First-principles data

| Compound | Space group | System | Theory | Remark | Energy of substitution [eV] |
|---|---|---|---|---|---|
| triclinic Ga<sub>3</sub>PtY<sub>3</sub> | P-1 | Ge incorporated on the Ga sublattice (Ge<sub>Ga</sub>) (next to 1 Ga and 3 Pt), 1/12 substitution | HSE06 hybrid DFT | - | -0.28 |
| monoclinic lead monosulfide | P2<sub>1</sub>/m | Au incorporated on the Pb sublattice (Au<sub>Pb</sub>) (6-fold site), 1/16 substitution | WC | doubtful: it includes the strain energy of another functional's geometry | 1.98 |
| cubic IrRhY<sub>2</sub> | Fm-3m | Au incorporated on the Ir sublattice (Au<sub>Ir</sub>), 1/8 substitution | GGA-PBEsol | - | -0.11 |
| trigonal HgS<sub>2</sub>TeZn<sub>2</sub> | P3m1 | Se incorporated on the Te sublattice (Se<sub>Te</sub>) (next to 4 Zn), 1/8 substitution | r2SCAN meta-GGA | - | -0.75 |
| WGe2 | I4/mmm | Bi substituting for W, 1 in 9 | PET-MAD-S 1.6 (machine-learned potential) | - | 4.48 |
| cubic bismuth orthosilicate | I-43d | Sc incorporated on the Bi sublattice (Sc<sub>Bi</sub>), 1/8 substitution | GGA-PBEsol | - | -5.00 |
| tetragonal CoIrW<sub>2</sub> | P4/mmm | Ni incorporated on the Co sublattice (Ni<sub>Co</sub>), 1/8 substitution | r2SCAN meta-GGA | - | -0.26 |
| orthorhombic Al<sub>4</sub>Bi<sub>2</sub>O<sub>9</sub> | Pbam | As incorporated on the O sublattice (As<sub>O</sub>) (site 3 of 4), 1/18 substitution | HSE06 hybrid DFT | doubtful: it includes the strain energy of another functional's geometry | 7.79 |
| orthorhombic O<sub>5</sub>SrV<sub>2</sub> | Pmmn | Fe incorporated on the vanadium sublattice (Fe<sub>V</sub>), 1/8 substitution | r²SCAN+rVV10 | - | 3.48 |
| trigonal Al<sub>2</sub>GaP<sub>3</sub> | P31m | Sn incorporated on the Ga sublattice (Sn<sub>Ga</sub>), 1/6 substitution | GGA-PBEsol | - | 1.57 |
| monoclinic FeSi<sub>3</sub>Zr<sub>3</sub> | C2/m | Ga incorporated on the Si sublattice (Ga<sub>Si</sub>) (next to 3 Fe), 1/18 substitution | GGA-PBEsol | - | 1.24 |
| tetragonal MoNTa | P4/nmm | Sc incorporated on the Ta sublattice (Sc<sub>Ta</sub>), 1/8 substitution | r2SCAN meta-GGA | - | -1.73 |